DFT results

Q: What does r2SCAN+rVV10 give for the monoclinic BiCsTe2 (100) surface (space group C2/c) (remark: perhaps lowered by a distortion)?
A: The surface energy σ is 0.21 J m⁻².

Q: What does DFT-r2SCAN give for the tetragonal Ge3W5 (100) surface (space group I4/mcm)?
A: The surface energy σ is 1.49 J m⁻².

Task: estimate the DFT-r2SCAN result for the tetragonal Fe2Mn4V5 (107) surface (space group I4/mmm).
Answer: surface energy σ 2.51 J m⁻²

Q: What does DFT-r2SCAN give for the (10-10) surface of NiAs-type PtBi (space group P63/mmc)?
A: The surface energy σ is 0.64 J m⁻².